Computed values

## bilayer of GaSe-type Ga2SSe (Se-Ga-Ga-S from the bottom) on ZrS2 in AbC AccA stacking, sites labeled bottom to top, uppercase for anions and lowercase for cations, strained to the same lattice parameter
r2SCAN+rVV10 results
remark: not checked against measurements
d_int (distance between the layers' facing atomic planes): 3.144 angstrom
potential step (top vacuum minus bottom vacuum): -141.8 mV
interlayer shear mode (SM) frequency for rigid layers: 17.0 cm⁻¹
layer-breathing phonon frequency with the layers treated as rigid: 34.1 cm⁻¹
bottom-to-top interlayer electron transfer Δn: -2.26 ×10¹² cm⁻²

## In2SSe bilayer of GaSe-type layers in AbbA BaaB stacking, the lower layer S-In-In-Se and the upper Se-In-In-S from the bottom, stacking listed bottom to top, anions in uppercase
r2SCAN+rVV10 results
remark: not checked against measurements
d_int (distance between the layers' facing atomic planes): 3.180 angstrom
interlayer shear mode (SM) frequency for rigid layers: 12.5 cm⁻¹
layer-breathing phonon frequency with the layers treated as rigid: 25.0 cm⁻¹

## stack of two α-In2Se3-type In2S3 quintuple layers in the AcBbA BcCaB configuration with their tetrahedrally coordinated sides toward the van der Waals gap, compressive normal stress of 8 GPa across the layers, letters run bottom to top, capital letters denote anions
DFT-LDA results
remark: not checked against measurements; a layer's own planes slip at some shifts, so it may keep its form only by symmetry
d_int (distance between the layers' facing atomic planes): 2.254 angstrom
potential step (top vacuum minus bottom vacuum): 32.2 mV
interlayer shear mode (SM) frequency for rigid layers: 35.0 cm⁻¹
layer-breathing phonon frequency with the layers treated as rigid: 57.3 cm⁻¹
interlayer electrostatic potential difference (top minus bottom, averaged over each layer's atoms): 41.2 mV

## PtSSe (S-Pt-Se upward) stacked on GaS in the AbbA BcA configuration, sites labeled bottom to top, uppercase for anions and lowercase for cations, strained to the same lattice parameter
r2SCAN+rVV10 results
remark: not checked against measurements
d_int (distance between the layers' facing atomic planes): 3.022 angstrom
potential step (top vacuum minus bottom vacuum): 514.1 mV
interlayer shear mode (SM) frequency for rigid layers: 17.8 cm⁻¹
layer-breathing phonon frequency with the layers treated as rigid: 28.4 cm⁻¹
bottom-to-top interlayer electron transfer Δn: 6.72 ×10¹² cm⁻²

## bilayer of GaSe-type GaInS2 (S-In-Ga-S from the bottom) on GaSe-type GaInS2 (S-Ga-In-S from the bottom) in AbbA BaaB stacking, stacking listed bottom to top, anions in uppercase
optB86b-vdW results
remark: not checked against measurements
d_int (distance between the layers' facing atomic planes): 3.032 angstrom
interlayer shear mode (SM) frequency for rigid layers: 14.3 cm⁻¹
layer-breathing phonon frequency with the layers treated as rigid: 29.1 cm⁻¹

## MoSSe/MoSSe bilayer (AbA BcB, bottom layer Se-Mo-S, top layer S-Mo-Se, both read upward), in-plane lattice strained -2% along both axes, site letters run upward, cations lowercase and anions uppercase
r2SCAN+rVV10 results
remark: not checked against measurements
d_int (distance between the layers' facing atomic planes): 3.096 angstrom
potential step (top vacuum minus bottom vacuum): -60.4 mV
interlayer shear mode (SM) frequency for rigid layers: 18.8 cm⁻¹
layer-breathing phonon frequency with the layers treated as rigid: 32.1 cm⁻¹
EVB(K) − E_(VB−1)(K): 62 meV
interlayer electrostatic potential difference (top minus bottom, averaged over each layer's atoms): -59.0 mV

## bilayer of SnSSe (S-Sn-Se from the bottom) in AbC BaC stacking, stacking listed bottom to top, anions in uppercase
r2SCAN+rVV10 results
d_int (distance between the layers' facing atomic planes): 3.070 angstrom
interlayer shear mode (SM) frequency for rigid layers: 17.9 cm⁻¹
layer-breathing phonon frequency with the layers treated as rigid: 28.2 cm⁻¹

## bilayer of GaSe-type Ga2SeTe (Se-Ga-Ga-Te from the bottom) on SnSe2 in AbC AccA stacking, sites labeled bottom to top, uppercase for anions and lowercase for cations, strained to the same lattice parameter
r2SCAN+rVV10 results
remark: not checked against measurements
d_int (distance between the layers' facing atomic planes): 3.205 angstrom
potential step (top vacuum minus bottom vacuum): 431.3 mV
interlayer shear mode (SM) frequency for rigid layers: 13.6 cm⁻¹
layer-breathing phonon frequency with the layers treated as rigid: 24.9 cm⁻¹
bottom-to-top interlayer electron transfer Δn: -2.94 ×10¹² cm⁻²

## bilayer of WSiGeN4 (N-Ge-N-W-N-Si-N from the bottom) on WSi2N4 in AbBcBbA BcCaCcB stacking, sites labeled bottom to top, uppercase for anions and lowercase for cations, strained to the same lattice parameter
optB86b-vdW results
remark: not checked against measurements
d_int (distance between the layers' facing atomic planes): 2.914 angstrom
potential step (top vacuum minus bottom vacuum): 674.5 mV
interlayer shear mode (SM) frequency for rigid layers: 15.5 cm⁻¹
layer-breathing phonon frequency with the layers treated as rigid: 26.5 cm⁻¹

## a bilayer of ZrSSe (Se-Zr-S from the bottom) on ZrS2 in AbC AbC stacking, sites lettered from the bottom, anions in capitals, strained to a common lattice
rev-vdW-DF2 results
remark: not checked against measurements; sensitive to the choice of valence shells
d_int (distance between the layers' facing atomic planes): 2.944 angstrom